Simulation summary

Calculations on the (10-10) surface of BaRh2Sb (R-3m) (5.2 Å film) with EV93 yield an average DOS within approximately ±0.2 eV of the Fermi level of 0.850 states/eV per atom.